DFT results

* tetragonal ordered Mg0.4Hg0.2Zn0.4S (I-4m2, #119): PET-OMat-S+D3(BJ) (machine-learned potential) volume per atom 21.8 Å³ per atom